Computed values

crystal	space group	method	mean interband ε2 from 800 to 2500 nm
Ca₂Ga₅Al₃	P-4m2, tetragonal	r2SCAN	21
Hf₃Rh₂PdGaAl₂	Amm2, orthorhombic	r2SCAN	23
TiFeSi	Amm2, orthorhombic	r2SCAN	34
La₂Tc₂Br	P6₃/mmc, hexagonal	r2SCAN+rVV10	22
ScAu8Zn4	I4/mmm	r2SCAN	53
CaAgAuZn₂	Imm2, orthorhombic	r2SCAN	43
Pt₉InAl₂	P4/mmm, tetragonal	r2SCAN	24
VRu₄Ga₃	I4/mmm, tetragonal	r2SCAN	20
Ta₄CuGe	P4/mcc, tetragonal	r2SCAN	32
TiCuSi	Pnma, orthorhombic	r2SCAN	29
Mg₂PdIn	P4/mmm, tetragonal	r2SCAN	46
PaCoP	P-3m1, trigonal	r2SCAN	25
Mn₆Ga₂C	P4/mmm, tetragonal	r2SCAN	26
Cu₄Au₃Zn	Immm, orthorhombic	r2SCAN	33
Cu₄Au₅Al	P4/mmm, tetragonal	r2SCAN	35
Mg4Pt2AlGe	P-6m2	r2SCAN	17
Ca₃Cu₄Sn₄	Immm, orthorhombic	r2SCAN	27
Ta3V8Sn	P3m1	r2SCAN	54
Ca₄RhAg	P4/mmm, tetragonal	r2SCAN	31
YHfCu₂Sn₂	P-3m1, trigonal	r2SCAN	24
ScPt₅Ge	P4/mmm, tetragonal	r2SCAN	16
Y₂CoAl₄Ge₂	I4/mmm, tetragonal	r2SCAN	19
YbTa2B6	P6/mmm	r2SCAN	46
Hf2MoCo	P4/mmm	r2SCAN	42
ZrMn2BC	Cmcm	r2SCAN	43
ScAu₈Al₂	C2/m, monoclinic	r2SCAN	53
U₂PS	R-3m, rhombohedral	r2SCAN	18
LaCuAl5	P4/mmm	r2SCAN	37
Ti₃ZnN	P6₃/mmc, hexagonal	r2SCAN	28
Zr₅NbRu₄	P4/mmm, tetragonal	r2SCAN	39
Zr₂ZnGa₂	Fdd2, orthorhombic	r2SCAN	29
Zr4Ir3Pd	Pm	r2SCAN	36